DFT (PBE) predicts that LiSbSeS (Cc) (remark: doubtful: it includes the strain energy of another functional's geometry) has an energy of mixing from LiSbS2 and LiSbSe2 in the C2/c structure of 0.996 meV/atom.